Task: estimate the PBEsol + Kubo-Greenwood result for a-Ni5Al3 (melt-quenched, FM initial guess, clamped nuclei, spin channels combined in parallel) (remark: this method missed its lab check on glasses; spin mixing could raise it; a learned potential made the glass).
Answer: residual resistivity 86.9 μΩ cm

Q: What does LAK on r²SCAN geometries give for a Ga atom (bonded to 4 O; to 5 O without the defect; 2.97 Å from the defect) at interstitial H (charge -1; as a hydroxyl; nearest metals Ga at 2.3 Å, Zn at 2.6 Å, In at 2.7 Å, Ga at 2.7 Å and Ga at 3.0 Å) in amorphous 3:2:1 indium-gallium-zinc oxide (remark: such values missed their lab check; a learned potential made the glass; it may ionize in a larger cell; metals trap two of the electrons, and in HSE06 such forms are almost never as stable as charge +1)?
A: The quadrupole coupling C_Q of ⁷¹Ga is 20.4 MHz.

Task: estimate the RPBE//rev-vdW-DF2 result for the reaction RuO(cymene)* → RuO* + cymene* on Ru(10-15) (cymene: p-cymene) (remark: a bond is so stretched that an adsorbate may be little more than its pieces).
Answer: activation barrier from the adsorbed reactant 0.01 eV

Q: What does transition-state theory with Eckart tunneling on PW6B95-D3(BJ)//ωB97X-D3(BJ) give for the gas-phase ligand exchange TaH3Cp2 + AlCl3 → TaH2Cp2Cl + AlHCl2 (remark: not checked against measurements; overstated, as the saddle lies below the reactants; the pair may be trapped as a complex)?
A: The log10 of the rate constant in cm³ molecule⁻¹ s⁻¹ (100 °C, high-pressure limit) is -16.8, the log10 of the rate constant in cm³ molecule⁻¹ s⁻¹ (200 °C, high-pressure limit) is -15.3, the log10 of the rate constant in cm³ molecule⁻¹ s⁻¹ (300 °C, high-pressure limit) is -14.9 and the log10 of the rate constant in cm³ molecule⁻¹ s⁻¹ (400 °C, high-pressure limit) is -14.9.

Q: What does a collision-limit estimate on CCSD(T)//PBE0-D3(BJ) give for the gas-phase reaction CuCp(PH3) → CuCp + PH3 (remark: not checked against measurements)?
A: The log10 of an upper bound on the high-pressure rate constant in s⁻¹ (200 °C) is -2.9, the log10 of an upper bound on the high-pressure rate constant in s⁻¹ (300 °C) is 0.7 and the log10 of an upper bound on the high-pressure rate constant in s⁻¹ (400 °C) is 3.2.

Task: estimate the RPBE//r²SCAN+rVV10 result for initially bare NiAl(110), after adsorbing 17.3 F per nm² (0.92 nm² cell) (remark: a rebuilt layer, which a real surface needn't reach; r2SCAN+rVV10 missed its lab check on level shifts).
Answer: change in work function from the unmodified surface 0.84 eV

Q: What does HSE06 give for polar orthorhombic (Pca21) ZrO2 with Si on 3.12% of the cation sites and Sn on 3.12% of the cation sites (stress-free, one quasi-random Zr30SiSnO64 cell) (remark: not checked against measurements)?
A: The mean optical permittivity is 4.61.

Task: estimate the r2SCAN result for an In atom (neighbours O at 2.14, 2.19, 2.23 and 2.42 Å; nearest metal Zn at 3.07 Å; 2.22 Å from the defect) with the most spin in its sphere at an O vacancy holding one H (charge 0; as H on metal; the missing O was bonded to 3 In; nearest metals In at 2.1 Å, In at 2.2 Å, In at 2.8 Å, In at 3.5 Å and Zn at 3.6 Å) in a-InZnO (In:Zn = 1:5) (remark: a learned potential made the glass; it may ionize in a larger cell; this form is never the stable one in HSE06).
Answer: net s spin on the atom (in its PAW sphere) 0.196 electrons, net p spin on the atom (in its PAW sphere) 0.079 electrons and net d spin on the atom (in its PAW sphere) 0.000 electrons

Task: estimate the HISS result for a Ga vacancy near the interface of HfO2 on GaN(0001) (3.5 Å into the GaN from interface 1, the Ga face, (0001), of GaN against HfO2, at a site bonded to 4 N, Fermi level at the VBM of GaN, against α-Ga) (remark: one site in one model; a hybrid's energy for a metal is a doubtful reference; not checked against measurements).
Answer: formation energy (charge -1) 9.00 eV, formation energy (charge -2) 11.02 eV and formation energy (charge -3) 13.52 eV

Task: estimate the B2GP-PLYP-D3(BJ)//ωB97X-D3(BJ) result for the Cl⁺ + YCl2(py) + 2 e⁻ channel of gas-phase electron-impact ionization of YCl3(py) (py: pyridine) (remark: not checked against measurements).
Answer: thermochemical threshold energy at 0 K 18.18 eV

Q: What does r²SCAN on r²SCAN+rVV10 geometries give for a surface Zn atom (bonded to 3 O, and to Cl of the adsorbate; 1.4 Å below the adsorbate-free surface's top heavy atom; one of 2 alike) beside reacted HCl (split into Cl (on Zn) and H (on O)) on hydroxylated wz-ZnO(0001) (5.6 μ-OH nm⁻²) (coverage = 0.92/nm2) (remark: the slab has an unscreened polarization field; other products may be lower)?
A: The Bader charge of Zn (ground state) is 1.24 e, the Bader charge of Zn (with the core hole, counting its charge) is 1.81 e and the range of the initial-state Zn 2p3/2 shifts over the like atoms (highest less lowest) is 0.16 eV.

Task: estimate the r²SCAN+rVV10 result for ZrO2:(Sc,Cl) in the polar Pca2₁ phase, 3.12% cation-site Sc and 1.56% anion-site Cl (fully relaxed, one Zr31ScO63Cl SQS, uniform switching through the tetragonal P4_2/nmc structure).
Answer: volume per cation site (at the transition state) 34.31 Å³ and computed band gap (at the transition state) 4.4 eV

Task: estimate the optB86b-vdW result for a bilayer of GaSe-type GaInS2 (S-Ga-In-S from the bottom) on GaSe in AbbA AccA stacking (registry given bottom first, anions in caps, strained to a shared lattice constant a) (remark: not checked against measurements; sensitive to the choice of valence shells).
Answer: energy relative to AbbA BaaB stacking 70.93 meV per unit cell and interlayer spacing between the facing atomic planes 3.790 Å

Task: estimate the rev-vdW-DF2 result for O migration toward the interior of RuAl at its Al/Ru-terminated (110) facet (O coverage 1.3 atoms/nm², from the most stable surface site to the most stable subsurface site up to 2.15 Å deep) (remark: not checked against measurements).
Answer: overall barrier (without zero-point energy) 2.05 eV, zero-point correction to the barrier -0.02 eV and rate prefactor (300 °C) 7.8e+12 s⁻¹

Q: What does DD-PBE0 on HSE06 geometries give for substitutional Sc on the Hf site paired with substitutional Sr on the Hf site in HZO [Pc] (polar orthorhombic phase, Hf and Zr in alternate (001) planes, charge 0, spin 1/2, about C1 symmetry, nucleus: Sc with 7 O at 2.02 to 2.27 Å, part of the defect, 3.75 Å from the atom with the most spin) (remark: a lower, rearranged state exists)?
A: The net spin on the atom (in its Voronoi cell) is 0.000 electrons.

Task: estimate the PBEsol + defect scattering theory result for a N interstitial defect paired with a Si vacancy in osmium monosilicide [Pm-3m] (remark: not checked against measurements; spin-orbit coupling would change it).
Answer: residual resistivity in the dilute limit 16.1 μΩ cm per at.%

Task: estimate the r²SCAN-D4/SMD//B3LYP-D4 result for HF2⁻-mediated ring-opening rupture of the Si-Si bond SiH(OH)-SiH2 in SiH(OH)(SiH2)5 in aqueous solution, a cluster model of a-Si (3 additional explicit water molecules, 1 M etchant, associative mechanism) (remark: this method missed its lab check).
Answer: Gibbs energy of the product complex relative to the separated reactants (25 °C) -87.5 kJ/mol

Task: estimate the RPBE result for P diffusion in the Mo bulk (remark: the same calculation in r2SCAN missed its lab check).
Answer: energy of the substitutional P above the most stable state of P there 0.00 eV, energy of the pair of substitutional P and a vacancy on Mo sites above the most stable state of P there 2.44 eV and energy of the P interstitial or interstitialcy above the most stable state of P there 3.55 eV

Q: What does rev-vdW-DF2 give for Hf(NH$_3$)F$_4$* dissociation into HfF$_4$* and NH$_3$* on the Hf/N-terminated HfN(100) surface (remark: this method puts whole depositions too far uphill)?
A: The reaction energy (each species adsorbed separately) is 0.13 eV.

Q: What does DD-r²SCAN give for a vacancy of Mg in MgO [Fm-3m] (net spin 3 μB at charge +1 and 2 μB at charge 0) (remark: such values missed their lab check)?
A: The relaxation energy (charge +1, from the geometry of charge 0) is 1.29 eV, the Huang Rhys factor (charge +1, from the geometry of charge 0) is 20, the effective phonon energy (charge +1, along the +1/0 configuration coordinate) is 56 meV, the relaxation energy (charge 0, from the geometry of charge +1) is 1.41 eV, the Huang Rhys factor (charge 0, from the geometry of charge +1) is 21 and the effective phonon energy (charge 0, along the +1/0 configuration coordinate) is 62 meV.

Q: What does PBEsol give for substitutional Mg on the Ga site in α-gallium(III) oxide (charge state +1)?
A: The distance from Mg to O (the 4th nearest O) is 1.99 Å, the stretching force constant between Mg and O (the 4th nearest O) is 4.9 eV/Å², the distance from Mg to O (the 5th nearest O) is 2.11 Å, the stretching force constant between Mg and O (the 5th nearest O) is 2.2 eV/Å², the distance from Mg to O (the 6th nearest O) is 2.21 Å and the stretching force constant between Mg and O (the 6th nearest O) is 0.1 eV/Å².

Task: estimate the HSE06 on r²SCAN geometries result for 1.4×10²¹ cm⁻³ Mg-doped InAlP2 (P-4m2 host, In-site dopant fraction 12.5%) (ordered alloy, periodic dopants in charge state q = 0, undoped lattice parameters from r2SCAN, w/o SOC) (remark: not checked against measurements).
Answer: band velocity relative to the undoped band's (corrected for the array's band folding, at the Fermi surface) 0.94, spectral weight kept by the unfolded band (at the Fermi surface) 92 %, share of the band on Mg (at the Fermi surface) 1.1 % and share of the band on the replaced atom before doping (at the Fermi surface) 2.2 %

Task: estimate the HSE06 result for a S-on-Zn antisite defect in zinc-blende ZnS (lowest-energy configuration for each charge state) (remark: not checked against measurements).
Answer: lowest principal value of the elastic dipole (positive if it expands the crystal) (charge -1, Fermi level at the valence band top) 3.5 eV, middle principal value of the elastic dipole (positive if it expands the crystal) (charge -1, Fermi level at the valence band top) 4.5 eV and highest principal value of the elastic dipole (positive if it expands the crystal) (charge -1, Fermi level at the valence band top) 8.1 eV

Task: estimate the HSE06 (relaxed in HSE06) result for an O vacancy holding one H in amorphous In-Si oxide (In:Si = 14:1) (9 sampled sites that can trap electrons, Fermi level at the conduction band minimum) (remark: a learned potential made the glass; not checked against measurements).
Answer: share of sites whose stable charge is +1 100 %